DFT results

* α-cristobalite SiO2(101) with 4.9 single silanols per nm², band of the umbrella of SiH3 bonded to O (mixed with the Si-O stretch of O bonded to Hf and Si; antisymmetric Hf-O stretch of O bonded to Hf and Si; the higher in wavenumber of 2 such; one mode per cell) at the reacting site after the step Hf-O-H* + SiH3(NiPr2) → Hf-O-SiH3* + HNiPr2 (earlier: HfCl4 binds at O-H and loses Cl as HCl, then H2O replaces the grafted group's Cl with OH, releasing HCl (three times)), 1.6 nm² cell: PBEsol (remark: not checked against measurements; the product may have lower forms) IR intensity per cell with the field normal to the surface 490 km/mol
* hydroxylated α-Al2O3(0001), with 15.3 bridging OH per nm², band of the C-H stretch of CH bonded to two C and Hf (the lower in wavenumber of 2 such; one mode per cell) at the reacting site after the step O-H* + Hf(MeCp)2Me(OMe) → O-Hf(MeCp)2(OMe)* + CH4, 1.4 nm² cell: PBEsol (remark: not checked against measurements; the product may have lower forms; rough, from few k-points) infrared band strength per cell, summed over the two in-plane axes 8.5 km/mol
* (110)-oriented silicon with hydrogen surface termination outside the reaction site, band of the bend of GeH bonded to two Ge (one mode per cell) at the reacting site after the step GeH3* → GeH* + H2(g) (at two bonded surface atoms (Ge-GeH3 and Ge-H)), 1.3 nm² cell: r²SCAN+rVV10 (remark: not checked against measurements; this method's intensities are noisy on Si and Ge, and weak ones by twofold or more; the product may have lower forms) IR intensity per cell with the field normal to the surface 4.3 km/mol
* NH2/H-terminated AlN(10-10) (one NH2 on each surface Al, one H on each surface N), band of the symmetric N-H stretch of weakly hydrogen-bonded NH2 bonded to Al (4 modes per cell) at the reacting site before the step N-H* + Hf(NMe2)4 → N-Hf(NMe2)3* + HNMe2, 0.9 nm² cell: rev-vdW-DF2 (remark: not checked against measurements) IR intensity per cell with the field normal to the surface 0.7 km/mol
* β-Si3N4(0001) with 6.0 NH2 and 6.0 NH per nm², band of the Si-N stretch of NH2 bonded to Si (mixed with the motion of the slab's own bonds; 2 modes per cell) at the reacting site before the step N-H* + SiMe3(NMe2) → N-SiMe2(NMe2)* + CH4, 1.5 nm² cell: PBEsol (remark: not checked against measurements; rough, from few k-points) infrared band strength per cell, summed over the two in-plane axes 190 km/mol
* Ge(100)-2×1 saturated with one OH and one H per dimer (OH groups aligned on one side of the row), band of the antisymmetric C-H stretch of CH2 bonded to C and N (2 modes per cell) at the reacting site after the step O-H* + Hf(NEtMe)4 → O-Hf(NEtMe)3* + HNEtMe, 1.3 nm² cell: rev-vdW-DF2 (remark: not checked against measurements; the product may have lower forms) IR intensity per cell with the field normal to the surface 34 km/mol
* clean Mo(110), band of the up-and-down vibration of H bonded to three Mo (mixed with the in-plane vibration of H bonded to three Mo; one mode per cell) at the reacting site after the step EtSH → SEt* + H* (EtSH dissociates at a bond to H), 1.1 nm² cell: PBEsol (remark: not checked against measurements; the product may have lower forms) IR intensity per cell with the field normal to the surface 0.2 km/mol
* HfO2(-111) (monoclinic, hydroxylated, terminal OH 2.3/nm², bridging OH 2.3/nm²), band of the antisymmetric N-C stretch of CH3 bonded to N (mixed with the rock of CH3 bonded to N; skeletal bend at Si bonded to two C, N and O; one mode per cell) at the reacting site after the step O-H* + SiMe2(NMe2)2 → O-SiMe2(NMe2)* + HNMe2, 1.3 nm² cell: rev-vdW-DF2 (remark: not checked against measurements; the product may have lower forms) IR intensity per cell with the field normal to the surface 0.3 km/mol
* clean Ru(0001), band of the symmetric Ru-O stretch of O bonded to three Ru (2 modes per cell) at the reacting site after the step O2 → O* + O* (O2 dissociates at its O-O bond), 1.0 nm² cell: r²SCAN+rVV10 (remark: not checked against measurements; the product may have lower forms) IR intensity per cell with the field normal to the surface 7.8 km/mol
* hydroxylated rutile SnO2(110), with 4.7 terminal OH and 4.7 bridging OH per nm², band of the O-H stretch of hydrogen-bonded OH bonded to two Sn (6 modes per cell), 1.3 nm² cell: PBEsol (remark: not checked against measurements; rough, from few k-points) infrared band strength per cell, summed over the two in-plane axes 16000 km/mol
* hydroxylated bixbyite Y2O3(111), with 3.1 bridging OH per nm², band of the bend of OH bonded to three Y (the higher in wavenumber of 2 such; 6 modes per cell), 1.9 nm² cell: PBEsol (remark: not checked against measurements; rough, from few k-points) infrared band strength per cell, summed over the two in-plane axes 390 km/mol
* clean Si0.75Ge0.25(001)-2×1, band of the umbrella of GeH3 bonded to Si (one mode per cell) at the reacting site after the step GeH4(g) → GeH3* + H* (at the two atoms of one dimer (bare Si and bare Si)), 2.4 nm² cell: PBEsol (remark: not checked against measurements; the product may have lower forms; rough, from few k-points) infrared band strength per cell, summed over the two in-plane axes 180 km/mol